Calculated properties

According to r2SCAN+D4, Pt₂TeI₂ (I-4m2) has a formation energy per atom of -0.2 eV atom⁻¹.
At the r²SCAN level, SrCaPb2S4 (P21/m) shows a mass per unit volume of 5.34 g/cc, an energy relative to competing phases of 16 meV per atom and an energy of cohesion of 4.22 eV atom⁻¹.
At the derived from G0W0@r2SCAN (with r2SCAN's spin-orbit coupling added) level, CsMg₂BiH₂ (P-3m1) shows a calculated absolute offset from 1.7 eV of the G₀W₀ energy gap E_g including spin-orbit interaction of 0.26 eV.
According to HSE, K₂NaZn₃P₃ (P-6m2) has a calculated E_g of 1.5 eV.
According to r2SCAN with spin-orbit coupling, TlGeI₂Cl (Cm) has a r²SCAN conduction-band-edge Rashba constant of 1.75 eV Å, a proportion of conduction band edge spin polarization along one axis, r2SCAN meta-GGA of 99 %, an overall single-axis fraction of the CBM spin texture (r2SCAN) of 96 % and a valley splitting at the valence band maximum (r2SCAN) of 0.000 meV.
At the r2SCAN+rVV10 level, IST (P-3m1) shows a solar absorptance α_s (flat surface) of 40 %, a negative of the ratio of the real to the imaginary part of the permittivity at 633 nm of 0.00, a reflectance R at λ = 633 nm of 50 %, a daylight transmittance at a film thickness of 10 nm of 16 % and a reflectance contrast between polarisations at 633 nm of 0 points.
According to r²SCAN, Y₃Tl₄Ge (I4/mcm) has a mass per unit volume of 9.36 g/cc, an energy relative to competing phases of 50 meV per atom, an energy of cohesion of 3.56 eV atom⁻¹ and a density of states at the Fermi level of 0.37 per eV per atom.
According to GGA-PBEsol, BaAl (Cmcm) has a formation energy per atom of -0.1 eV atom⁻¹.
At the r2SCAN+rVV10 level, silver bismuth sulfide (R-3m) shows a static relative permittivity of 72.
At the r²SCAN level, Hf₃B₂C₂ (R-3m) shows a formation energy per atom of -1.0 eV atom⁻¹.
According to DFT-LDA, PdBiSb (I4/mmm) has an atomic volume of 24 Å³ per atom.
According to r²SCAN, CsKHfCl₆ (P2₁/m) has a net spin moment of 0.0 μ_B/atom.
According to r2SCAN+D4, Br2O (I41/amd) has a formation energy per atom of 0.3 eV atom⁻¹.
According to r2SCAN+rVV10, Cs₂Zr₃O₇ (P-42₁m) has an atomic volume of 22 Å³ per atom.
According to r²SCAN, rubidium tungstate (Fd-3m) has a calculated E_g of 5.2 eV.
At the r²SCAN level, Os3GaSiP (P212121) shows a formation energy per atom of -0.2 eV atom⁻¹.